DFT results

PBE0-D3(BJ) on r²SCAN+rVV10 geometries gives one H2O molecule in amorphous ZnSnO3 (at one cell's bottleneck, in a ring of 3 Sn, 2 Zn and 5 O atoms, centred 1.67 Å from the nearest atom of the undisturbed glass, closest contact H to O 1.27 Å) (remark: not checked against measurements; a learned potential made the glass; bonds of the glass change; for the intact gas, which may also react with the glass) a barrier to permeation (highest point of the easiest path through the glass, relative to the free gas) of 2.61 eV.